{"compound": "Ru/Si-terminated CsCl-type RuSi(110) with one Ru atom replaced by Cu at a depth of 0.2 Å", "method": "r2SCAN+rVV10 on rescaled rev-vdW-DF2 geometries", "remark": "the same calculation in rev-vdW-DF2 missed its lab check on pure metals", "substitution energy (Cu taken from solid Cu, Ru returned to solid Ru) [eV]": 1.16, "segregation energy (from the like site 4.2 Å deep, negative if this site is favored) [eV]": -1.33}
{"compound": "pristine W(110)", "system": "reaction MoCl5 → MoCl4* + Cl* at a full inhibitor layer of trichloro(propyl)silane (bound by Si(nPr)Cl3 → SiC3H7* + 3 Cl*; 1.3 per nm²), A = 1.48 nm², P = 10 Pa", "method": "transition-state theory on optB88-vdW//r2SCAN+rVV10", "remark": "not checked against measurements; from a constrained structure, not a true saddle; other bonds change too; the inhibitors move aside, over an unknown barrier; with estimated vibrations", "log10 of the net rate per site in s⁻¹, ignoring competing reactions (250 °C)": 4.1, "log10 of the net rate per site in s⁻¹, ignoring competing reactions (400 °C)": 4.1, "log10 of the net rate per site in s⁻¹, ignoring competing reactions (550 °C)": 4.0}
{"compound": "single Nb atom on freestanding 1H-phase NbS2 monolayer with two S vacancies on opposite faces at nearest sites", "method": "RPBE on rev-vdW-DF2 geometries", "remark": "the same calculation in r2SCAN+rVV10 missed its lab check; a lower state that displaces an atom of the sheet isn't counted", "binding energy (at its deepest site, against the free atom, positive if bound) [eV]": 6.01, "energy relative to an adatom on the pristine sheet (at its deepest site) [eV]": 0.35}
{"compound": "methylated amorphous SiO2 (a model of SiOCH), with 2.8 Si-CH3 and 1.4 OH per nm²", "system": "reaction O-H* + Ge2H6 → O-GeH3* + GeH4, 1.45 nm² cell", "method": "ωB97M-V//r2SCAN+rVV10", "remark": "not checked against measurements; one patch of a glass that a learned potential made; the slab may have a lower form", "reaction energy (from the separated reactants to the adsorbed products) [eV]": -0.50, "reaction energy (from the separated reactants to the separated products) [eV]": -0.13, "desorption energy of the gaseous product [eV]": 0.37}
{"compound": "zinc-blende Si0.5Ge0.5", "space_group": "No. 216", "system": "Fe on the Si site (FeSi), chemically ordered alloy, total spin moment of 5 μ_B in the -1 charge state and 4 μ_B in the -2 charge state", "method": "HSE06", "remark": "such values missed their lab check", "emission width at 0 K (electron capture at charge -1) [eV]": 0.07, "emission width at 0 K (hole capture at charge -2) [eV]": 0.07}
{"compound": "the gas-phase dissociative ionization e⁻ + AlMe(SiH3) → Al(SiH3)⁺ + CH3 + 2 e⁻", "method": "ωB97M-V//ωB97X-D3(BJ)", "remark": "not checked against measurements", "thermochemical threshold energy at 0 K [eV]": 9.31}
{"compound": "a-HfO2 with OH coverage of 6.7 nm⁻²", "system": "Hf atom (in C11H24HfN3; bonded to 3 N and 5 C, and to 2 O of the surface) of reacted HfCp(NMe2)3 (split into C9H17HfN2 (on O) and C2H7N (with H from the slab, with no bond to the surface)), coverage 0.84 × 10¹⁴ cm⁻²", "method": "HSE06 ΔSCF on r2SCAN+rVV10 geometries", "remark": "its lab check passed, but had no case like this; one small patch, and a learned potential made the glass; other products may be lower; less sure for a transition metal in a compound", "core-level Hf 4f7/2 binding-energy shift (relative to the substrate's own line) [eV]": -0.57}
{"compound": "the reaction Ta(CH3)* + H* → Ta* + CH4* on Al-terminated Al3Ta(110)", "method": "rev-vdW-DF2", "remark": "the saddle is only one stage's, and another may be higher; DFT didn't follow the whole path", "Ta-C distance in the transition state (breaking bond) [Å]": 2.21, "C-H distance in the transition state (forming bond) [Å]": 1.45, "magnitude of the transition state's imaginary frequency (rigid slab) [cm-1]": 991, "net Bader charge on the adsorbate in the transition state [e]": -1.01, "zero-point correction to the forward barrier [eV]": 0.02}
{"compound": "ZrO2:Sc (6.25 cat%) in the monoclinic P21/c phase with compensating V_O on 1.56% of sites", "system": "relaxed lattice parameters and positions (zero stress), one Zr30Sc2O63 SQS, no configurational averaging", "method": "r2SCAN+rVV10", "remark": "not checked against measurements", "energy relative to the polar Pca21 phase [meV per formula unit]": -35.2}
{"compound": "a-InGaZnO4 at a low density of 4.75 g/cm³", "system": "H atom (of a hydroxyl; nearest O at 0.972 and 2.32 Å; its O has Zn at 1.91 Å (which has 3 O), Ga at 1.95 Å (4 O)) at interstitial H (charge +1; as a hydroxyl; nearest metals Zn at 2.4 Å, Ga at 2.5 Å, Zn at 2.7 Å, Zn at 3.3 Å and Zn at 3.3 Å)", "method": "HSE06 on r2SCAN geometries", "remark": "such values missed their lab check, which had only other elements; a learned potential made the glass; includes a lasting rearrangement of the glass", "quadrupole coupling C_Q of ²H [MHz]": 0.281, "field-gradient asymmetry η": 0.07}
{"compound": "bare AlN(11-20)", "system": "neutral In atom on Al's site, cell area 1.07 nm²", "method": "HSE06-D3(BJ)//r2SCAN+rVV10", "remark": "its k-points omit Γ, so the gap may be too wide", "calculated gap of the thin slab with its surface states (with In in the top atomic layer) [eV]": 3.67, "highest occupied level of the slab (with In in the top atomic layer, relative to vacuum) [eV]": -6.38, "lowest unoccupied level of the slab (with In in the top atomic layer, relative to vacuum) [eV]": -2.72, "calculated gap of the thin slab with its surface states (with In in the second atomic layer) [eV]": 4.63, "highest occupied level of the slab (with In in the second atomic layer, relative to vacuum) [eV]": -6.63, "lowest unoccupied level of the slab (with In in the second atomic layer, relative to vacuum) [eV]": -2.01}
{"compound": "single Ru adatom on Cu(100) with In in a quarter of its top layer", "method": "GGA-PBEsol", "remark": "not checked against measurements; the adatom is metastable, as it's lower once it enters or rearranges the surface; it may sink or react before it hops; the added element's arrangement is assumed", "hopping diffusion barrier in the easiest direction [eV]": 0.666, "barrier for exchange with a surface atom [eV]": 0.136}